First-principles data

Task: estimate the HSE06 on r²SCAN geometries result for MgZnO2 (Pmc21) with Mo replacing 12.5% of the Mg atoms, i.e. 2.6×10²¹ Mo atoms per cm³ (ordered alloy, periodic array of neutral dopants, at the undoped r2SCAN lattice, site symmetry 1, no spin-orbit coupling) (remark: not checked against measurements; the host is distorted throughout the cell; another form is close in energy, and other methods may prefer it).
Answer: theoretical mean energy of the minority-spin Mo d level in the gap (above the valence band edge) 2.91 eV, theoretical bottom of the minority-spin Mo d level in the gap (above the valence band edge) 2.75 eV, theoretical top of the minority-spin Mo d level in the gap (above the valence band edge) 3.02 eV, filling of the minority-spin Mo d level in the gap 100 % and share on Mo of the minority-spin Mo d level in the gap 29 %